DFT results

We ran PBEsol on HfTi4N(11-3) surface (C2/c) and found that its electron work function is 3.50 eV.
When Hf2Si(111) surface (I4/mcm) is calculated with r2SCAN+rVV10, the electron work function is 3.90 eV.
We ran r2SCAN on Tm2MgGe2(221) surface (P4/mbm) and found that its electron work function is 3.75 eV.
When the (01-12) surface of Fe3Ge2 (R-3m) is calculated with r2SCAN, the electron work function is 4.61 eV.
We ran r2SCAN on Sc4GeSe3(100) surface (I4/mmm) and found that its electron work function is 3.23 eV.
We ran r2SCAN+rVV10 on ThOs2Ge2(105) surface (I4/mmm) and found that its electron work function is 3.99 eV.
When the (103) surface of Mn4RuAl5 (Pmmm) is calculated with r2SCAN, the electron work function is 4.31 eV.
We ran r2SCAN on Cr5SiB2(001) surface (I4/mcm) and found that its electron work function is 4.69 eV.
We ran r2SCAN on ScGe(010) surface (Cmcm) and found that its electron work function is 2.78 eV.
We ran r2SCAN on Nb4NiSi(112) surface (P4/mcc) (NSP calculation) and found that its electron work function is 4.09 eV.
When La4Pt2I3(0001) surface (P-3m1) is calculated with r2SCAN+rVV10, the electron work function is 4.56 eV.
When Fe3Al2B2(061) surface (Cmmm) is calculated with r2SCAN, the electron work function is 4.67 eV.
We ran r2SCAN+rVV10 on the (110) surface of K3In4Bi4 (Immm) and found that its electron work function is 3.04 eV.
When Sc2Hf3N4(31-2) surface (C2/m) is calculated with r2SCAN, the electron work function is 2.81 eV.
When PrPdSb(10-12) surface (P6_3/mmc) is calculated with r2SCAN, the electron work function is 3.39 eV.
When ThCr2Si2-type ScCo2Si2(105) surface (NSP calculation) is calculated with r2SCAN, the electron work function is 4.19 eV.
We ran r2SCAN+rVV10 on Ba8Rh2H(001) surface (C2/m) and found that its electron work function is 2.51 eV.
We ran r2SCAN on the (10-11) surface of Ta2C (P-31m) and found that its electron work function is 3.25 eV.
When Sc3AsTe3(110) surface (Pm-3m) is calculated with r2SCAN+rVV10, the electron work function is 4.62 eV.
We ran r2SCAN+rVV10 on Nb6MoRu(116) surface (I4/mmm) and found that its electron work function is 4.24 eV.
We ran r2SCAN on CsCl-type GdRh(221) surface and found that its electron work function is 3.06 eV.
We ran r2SCAN on SrCaZn(104) surface (P4/nmm) and found that its electron work function is 2.75 eV.
When Ti3Pt2Zn(101) surface (Pmma) is calculated with r2SCAN, the electron work function is 4.02 eV.
We ran r2SCAN on hexagonal FeGe(0001) surface and found that its electron work function is 5.05 eV.